Calculated properties

According to r2SCAN meta-GGA, the vacancy-W pair (V_Si–W_i) in Ni1 Si2 (space group Fm-3m) (in a hole beside the vacant site) (remark: not checked against measurements; the real crystal may never be dilute in its defects) has a ΔE_f relative to substitutional W on the Si sublattice of -0.95 eV, a formation energy relative to the most stable W site in the extreme Ni-rich limit, where a native defect has zero formation energy of 0.00 eV, a formation energy relative to the most stable W site in the extreme Si-rich limit, where a native defect has zero formation energy of 1.86 eV and a ΔE_f relative to the most stable W site (midpoint chemical potentials) of 0.74 eV.